Calculated properties

At the level of a mean-field microkinetic model on optB88-vdW//rev-vdW-DF2 (worse than guessing on published processes), the CpRh(C2H4)2/purge/Si3H8/purge sequence for thermal RhSi ALD on MnP-structured RhSi(011) with Si termination (cell axes b < a < c) (doses: 10 Pa for 2 s then 100 Pa for 10 s, with 5 s purges) (remark: this model missed its lab check; the model has no sink for the precursor's carbon, so any that stays limits growth; no growth of RhSi, with solid C favoured; that may be false, as this functional puts deposition too far uphill) shows a net Rh growth per cycle (200 °C) of 0.00 atoms/nm² and a net Si growth per cycle (200 °C) of 0.00 atoms/nm².